{"formula": "Cu3 Ga5 Ru1", "sg": "I-4m2, No. 119", "case": "P = 5 GPa", "xc": "DFT (r2SCAN)", "unit-cell parameter a [angstrom]": 3.868, "unit-cell edge length c [angstrom]": 17.92, "D_calc [g/cm³]": 7.933, "⟨d_NN⟩ [angstrom]": 2.392, "minimum first-shell coordination distance d_min of Ga [angstrom]": 2.358, "longest Ga–X distance (X = first-shell neighbor) [angstrom]": 3.076}
{"formula": "Cd2 Co2 La4 Zn1", "sg": "Pm, No. 6", "case": "+1.5% biaxial strain parallel to (001)", "xc": "DFT (r2SCAN)", "unit-cell parameter a [angstrom]": 7.661, "unit-cell edge length b [angstrom]": 3.914, "unit-cell edge length c [angstrom]": 8.041, "D_calc [g/cm³]": 7.061, "⟨d_NN⟩ [angstrom]": 2.784, "minimum first-shell coordination distance d_min of Cd [angstrom]": 3.028}
{"formula": "Ag1 Co3 Cu3", "sg": "I4mm, No. 107", "xc": "DFT (PBEsol)", "unit-cell parameter a [angstrom]": 2.568, "unit-cell edge length c [angstrom]": 24.92, "D_calc [g/cm³]": 9.609, "⟨d_NN⟩ [angstrom]": 2.478}
{"formula": "Al2 Au1 Ge1 Sr1", "sg": "I4mm, No. 107", "case": "P = 0.5 GPa", "xc": "DFT (r2SCAN)", "unit-cell parameter a [angstrom]": 4.289, "unit-cell edge length c [angstrom]": 11.27, "D_calc [g/cm³]": 6.587, "⟨d_NN⟩ [angstrom]": 2.703, "minimum first-shell coordination distance d_min of Al [angstrom]": 2.540, "longest Al–X distance (X = first-shell neighbor) [angstrom]": 3.033}
{"formula": "CH4N2Se", "sg": "Pmc2_1, No. 26", "xc": "HSE06+D3", "unit-cell parameter a [angstrom]": 8.742, "unit-cell edge length b [angstrom]": 5.698, "D_calc [g/cm³]": 2.123, "⟨d_NN⟩ [angstrom]": 1.160, "minimum first-shell coordination distance d_min of Se [angstrom]": 1.866, "longest Se–X distance (X = first-shell neighbor) [angstrom]": 1.868}
{"formula": "Nb3 Ta8", "sg": "C2/m, No. 12", "case": "-3% biaxial strain parallel to (001)", "xc": "DFT (r2SCAN)", "unit-cell parameter a [angstrom]": 15.07, "unit-cell edge length b [angstrom]": 4.523, "unit-cell edge length c [angstrom]": 5.687, "D_calc [g/cm³]": 14.79, "⟨d_NN⟩ [angstrom]": 2.787, "minimum first-shell coordination distance d_min of Nb [angstrom]": 2.775}
{"formula": "Tb3Ga5O12", "sg": "Ia-3d", "xc": "DFT (PBEsol)", "unit-cell parameter a [angstrom]": 12.30, "D_calc [g/cm³]": 7.256, "⟨d_NN⟩ [angstrom]": 1.940, "experiment": "a = 12.35 Å (garnet), density 7.13 g/cm³ (theoretical density)"}
{"formula": "C5 Hf1 Nb1 Ta2 Zr1", "sg": "Imm2, No. 44", "xc": "DFT (r2SCAN)", "unit-cell parameter a [angstrom]": 3.215, "unit-cell edge length b [angstrom]": 4.543, "unit-cell edge length c [angstrom]": 16.09, "D_calc [g/cm³]": 11.09, "⟨d_NN⟩ [angstrom]": 2.249, "minimum first-shell coordination distance d_min of Ta [angstrom]": 2.234}
{"formula": "Co2 Pt1 W1", "sg": "I4/mmm, No. 139", "case": "P = 5 GPa", "xc": "DFT (PBEsol)", "unit-cell parameter a [angstrom]": 4.221, "unit-cell edge length c [angstrom]": 5.567, "D_calc [g/cm³]": 16.64, "⟨d_NN⟩ [angstrom]": 2.528}
{"formula": "ordered Zn0.25Hg0.75S0.25Te0.75", "sg": "Pmm2, No. 25", "xc": "DFT (PBEsol)", "unit-cell parameter a [angstrom]": 4.373, "unit-cell edge length b [angstrom]": 8.900, "unit-cell edge length c [angstrom]": 6.207, "D_calc [g/cm³]": 7.437, "⟨d_NN⟩ [angstrom]": 2.615}
{"formula": "Li1 Se2 V1", "sg": "R3m, No. 160", "xc": "hybrid DFT (HSE06)", "unit-cell parameter a [angstrom]": 3.375, "unit-cell edge length c [angstrom]": 20.12, "D_calc [g/cm³]": 5.415, "⟨d_NN⟩ [angstrom]": 2.516, "minimum first-shell coordination distance d_min of V [angstrom]": 2.481, "longest V–X distance (X = first-shell neighbor) [angstrom]": 2.488}
{"formula": "Zr6GaP2", "sg": "P-62m", "case": "-1.5% biaxial strain in the (0001) plane", "xc": "DFT (r2SCAN)", "unit-cell parameter a [angstrom]": 7.152, "unit-cell edge length c [angstrom]": 3.869, "D_calc [g/cm³]": 6.579, "⟨d_NN⟩ [angstrom]": 2.750, "minimum first-shell coordination distance d_min of Ga [angstrom]": 2.667, "longest Ga–X distance (X = first-shell neighbor) [angstrom]": 2.962}